First-principles data

Calculations on Hf-site Bi in a sheet of HfSSe (14.3% Bi doping) with HSEsol (remark: doubtful) yield a total magnetization of the cell of 0.000 μ_B and a maximum local spin moment of 0.000 μ_B.
With LDA, we obtain for a neutral Cd-site vacancy in Cd2Sn3O8 (space group C2/m, monoclinic) (26 atoms per supercell) a total magnetization of the cell of 2 μ_B and a maximum local spin moment of 0.397 μ_B.
Calculations on C-site Ga in dolomite CaMgC2O6 (space group R-3, rhombohedral) (1 out of 8) with r2SCAN yield a total magnetization of the cell of 1 μ_B and a maximum local spin moment of 0.182 μ_B.
With PBEsol, we obtain for Cl-site S in HCdOCl (space group P6_3mc, hexagonal) (1 out of 8) a total magnetization of the cell of 0.998 μ_B and a maximum local spin moment of 0.717 μ_B.